DFT results

Crystal  Symmetry  Theory  Remark  Highest phonon wavenumber at q = 0 (without LO–TO splitting) [cm⁻¹]
Co1 Ni2 Zn1  R-3m  MACE-MPA-0 (machine-learned potential)  without LO-TO splitting  265
As2 Li3 Y1  P-3m1  PET-MAD-S 1.6 (machine-learned potential)  without LO-TO splitting  434
Se3 Te2 Zn5  R3m  DFT-PBEsol  without LO-TO splitting  232
RhCo3  Pm-3m  DFT-r2SCAN  doubtful; without LO-TO splitting  249
CaMgIn  Pnma  MACE-MPA-0 (machine-learned potential)  without LO-TO splitting  193
P1 Pt3 Y1  I4mm  PET-OMAD-S (machine-learned potential)  without LO-TO splitting  455
Ta2NbMo5  I4/mmm  DFT-PBEsol  without LO-TO splitting  265
Ir1 Nb8  I4/mmm  DFT-PBEsol  without LO-TO splitting  235
Au4 Pd3  Immm  DFT-PBEsol  without LO-TO splitting  188
RhNi2Te6  P-31m  PET-OMat-S (machine-learned potential)  without LO-TO splitting  215
KNaTl2O2  Cm  DFT-PBEsol  without LO-TO splitting  349
Bi1 Cu1 F2 S1  Cmcm  SevenNet-0 (machine-learned potential)  without LO-TO splitting  404
Ag2 Al4 La3  C2/m  SevenNet-l3i5 (machine-learned potential)  without LO-TO splitting  289
Mg2PtAl  P63/mmc  DFT-PBEsol  without LO-TO splitting  346
Ti2GaN  R3m  PET-OMat-S (machine-learned potential)  without LO-TO splitting  592
Cd4 Hg1 S1 Se4  Imm2  PET-OMat-S (machine-learned potential)  without LO-TO splitting  233